Computed values

With DFT-r2SCAN, we obtain for Pb2SeTe(001) surface (P-1) (film thickness 21.8 Å) a surface energy of 0.33 J/m².
Calculations on platinum(001) surface (film thickness 6.0 Å) with PET-OMAD-S (machine-learned potential) yield a surface energy of 2.06 J/m². Experiment gives Pt (Fm-3m) a mean surface energy of 2.28 J/m² (polycrystal).
Calculations on selenium(110) surface (Pbam) (film thickness 10.9 Å) with DFT (LDA) (remark: doubtful: it includes the strain energy of another functional's geometry) yield a surface energy of 0.24 J/m². When Se (P3121) is measured, the mean surface energy is 0.291 J/m² (sessile drop).
With DFT-PBEsol, we obtain for In4NPAs2(11-20) surface (R3m) (film thickness 10.2 Å) a surface energy of 0.39 J/m².